Computed values

With PBEsol, we obtain for Sc2AlN3 in Cmcm, orthorhombic a calculated band gap of 0.3 eV.
Calculations on MnPSe in Pmn2_1, orthorhombic with HISS yield a calculated band gap of 0.9 eV.